Calculated properties

## RuC4O4 [Ibam], P substituting for O (site 1 of 2), 1 in 16
r2SCAN+rVV10 results
substitutional energy: 5.10 eV

## NaTl2AlF6 [Fm-3m], Zn substituting for Tl, 1 in 8
DFT-r2SCAN results
substitutional energy: 2.29 eV

## CuGaTe2 [Fdd2]
DFT-r2SCAN results
mean atomic volume: 27.3 Å³ per atom

## MoWGe4, slab model of the (110) surface, about 9 Å thick, with titanium in place of the outermost molybdenum
HSE12 results
theoretical electronic band gap: 0.00 eV

## Cu2Mg2Ca [I4/mmm, No. 139], zinc incorporated on the copper sublattice (Zn(Cu)), site fraction 1/10
vdW-DF-cx results
electronic density of states near the Fermi level (within about 0.4 eV): 0.477 states/eV per atom

## PtCaP(110) [Pmc21, No. 26], film 7.7 angstroms in thickness
rev-vdW-DF2 results
remark: doubtful: it includes the strain energy of another functional's geometry
γ_surf: 1.48 J/m^2

## Sc3O [P6322], (11-20) surface, 13.9 Å film
DFT-HSE06 results
theoretical electronic band gap: 0.00 eV

## Ir3RuW4 [Fmm2, No. 42]
DFT-r2SCAN results
electronic density of states near the Fermi level (within about 0.4 eV): 0.719 states/eV per atom
alloy formation enthalpy from the Pmma parent compounds WIr and WRu: -6.290 meV/atom

## RuPt2Ni2Al5 [P4mm], (110) surface, 8.5 Å film
DFT-HSE06 results
electronic density of states near the Fermi level (within about 0.2 eV): 0.334 states/eV per atom

## GaTa4C3 [P63/mmc, No. 194], silicon incorporated on the gallium sublattice (Si(Ga)), x_Si = 25%
HSEsol results
electronic density of states near the Fermi level (within about 0.4 eV): 0.265 states/eV per atom

## Ga5N2P2Sb(11-20) [R3m, No. 160], film 7.3 angstroms in thickness
DFT-HSE06 results
remark: doubtful: this k-mesh is coarse for a metal
VBM depth below vacuum: 4.76 eV

## In2AsPS6 [Imm2, No. 44]
SevenNet-l3i5 (machine-learned potential) results
ΔH_f: -0.14 eV atom⁻¹

## β-SeO2 [Pmc21]
MS-B86bl results
theoretical largest eigenvalue gap in the neighborhood of the Fermi level: 3.968 eV
theoretical E_LUMO − E_HOMO: 3.968 eV

## AlB2-type TiB2 [P6/mmm], Rh substituting for Ti, 1 in 8
WC results
electronic density of states near the Fermi level (within about 0.4 eV): 0.239 states/eV per atom

## AgAuLa2Mg4(110) [Amm2, No. 38], film 9.9 angstroms in thickness
DFT-PBEsol results
γ_surf: 1.17 J/m^2

## Sr7Bi3O2 [I4/mmm], neutral Bi-on-Sr antisite (site 3 of 3), 24-atom cell
MGGAC results
electronic density of states near the Fermi level (within about 0.4 eV): 0.156 states/eV per atom